DFT results

Formula; Space group; Case; Method; Result
TiGeO4; Cm, No. 8; Ti_i^0, supercell size: 36 atoms, reference: pure elements; SevenNet-0 (machine-learned potential); formation energy -1.08 eV
Co5Ag3; P1; -; DFT (PBEsol); "mean density of states in a window of roughly ±0.4 eV centred on EF 1.104 states/eV per atom; spin polarization near the Fermi level -71.85 %; maximum atom-resolved spin moment 1.751 μ_B"